Computed values

r2SCAN gives Sc(Y) (next to 1 Ni and 6 Pt) in Ni1 Pt2 Y3 in P21/m (1 out of 12) an electronic DOS in a window of about ±0.4 eV centered on the Fermi energy of 0.618 states/eV per atom.
OFR2 predicts that neutral Ta(Si) (site 3 of 4) in C3 Si2 Ta1 in Cm (36-atom simulation cell, with respect to the elemental phases) (remark: doubtful: it includes the strain energy of another functional's geometry) has a formation energy E_f of 0.71 eV.
HISS predicts that Ag3 Te1 in P63/mmc has a calculated E_gap of 0.00 eV.
HSE06 gives In1 La1 Ni1 in P-62m a calculated E_gap of 0.00 eV.
PET-OMat-S (machine-learned potential) gives Mo2 Si8 V1 W1 in Cmm2 a lowest optical phonon frequency at Γ (imaginary shown as negative) of 120.0 cm⁻¹.
PBEsol gives the (10-10) surface plane of In3 Pt2 in P-3m1 (11.8 Å thick layer) a workfunction of 4.63 eV.
r2SCAN+D3(BJ)+SOC predicts that Pd(Nb) in CrB-type niobium monoboride (1 out of 14) has an electronic DOS in a window of about ±0.4 eV centered on the Fermi energy of 0.292 states/eV per atom.
HSE06 gives Te substituting for Se (site 1 of 2) in Cd4SSe3 in Pmn21 (1 in 12) (remark: doubtful: it includes the strain energy of another functional's geometry) a substitutional energy of 0.44 eV.